r2SCAN+rVV10 gives the reaction O-H* + Si2Cl6 → O-Si(SiCl3)Cl2* + HCl (first ligand exchange; SiCl3 = trichlorosilyl) on β-Si<sub>3</sub>N<sub>4</sub>(0001) slab with 6.0 OH and 6.0 NH surface sites per nm² (slab area 1.50 nm² per cell) (remark: one edge is a state of the slab's back) a highest occupied level of the slab (before the step, relative to vacuum) of -6.62 eV, a lowest unoccupied level of the slab (before the step, relative to vacuum) of -2.00 eV, a highest occupied level of the slab (after the step, with any gaseous product gone, relative to vacuum) of -6.49 eV and a lowest unoccupied level of the slab (after the step, with any gaseous product gone, relative to vacuum) of -1.89 eV. r2SCAN+rVV10 gives the etch step (*O)3SiF + H2O(g) → (*O)2SiF(OH) + *OH (H2O breaking the Si-O back bond; biaxially strained by +4%) on α-cristobalite SiO2(101) with 4.9 single silanols per nm² (1.76 nm² cell) (remark: the reference surface relaxed to a lower form) a highest occupied level of the slab (before the step, relative to vacuum) of -8.22 eV, a lowest unoccupied level of the slab (before the step, relative to vacuum) of -1.71 eV and a change in the cell's outward dipole (at the transition state, from the surface before the step) of 0.30 e Å. r2SCAN+rVV10 predicts that the reaction Si-H* + InCl3 → Si-InCl2* + HCl (ligand exchange on a hydrogen-ended surface) on hydrogen-passivated Si(100)-2×1 surface with one H bonded to each dimer Si atom (slab area 1.18 nm² per cell) (remark: its k-points omit Γ, so the gap may be too wide; other bonds change too) has a highest occupied level of the slab (after the step, with any gaseous product gone, relative to vacuum) of -6.07 eV and a lowest unoccupied level of the slab (after the step, with any gaseous product gone, relative to vacuum) of -4.38 eV. r2SCAN+rVV10 gives the reaction O-GaMe2* + H2O → O-GaMe(OH)* + CH4 (co-reactant's ligand exchange; following O-H* + GaMe3 → O-GaMe2* + CH4; the grafted Ga is bonded to one O and one OH of the surface) on hydroxylated Al<sub>2</sub>O<sub>3</sub>(0001) of the α phase, with 15.3 bridging OH groups per nm² (slab area 1.37 nm² per cell) a highest occupied level of the slab (before the step, relative to vacuum) of -5.84 eV, a lowest unoccupied level of the slab (before the step, relative to vacuum) of -0.81 eV and a change in the cell's outward dipole (at the transition state, from the surface before the step) of -0.22 e Å.